Q: What does hybrid DFT (HSE06) give for CaMgF₄ in C2/c?
A: The calculated least direct gap is 9.33 eV.